DFT results

interstitial H close to the interfaces between SiO2 and both polar basal faces of 4H-SiC (model 3), 2.4 Å into a-SiO2 from interface 2 (C-face 4H-SiC(000-1)/SiO2), coordinated by 1 O in charge state +1, by 1 O in charge state -1 | TASK (remark: one site in one model; shallow levels aren't counted; includes a wider rearrangement of the stack; its rebonding leaves an atom further out short of a bond; involves a charge that breaks a bond of the interface's own; the H stays a proton, with its electrons on the stack's own atoms) | stable charge with the Fermi level at the VBM of 4H-SiC 0.00 e | stable charge with the Fermi level at the CBM of 4H-SiC -1 e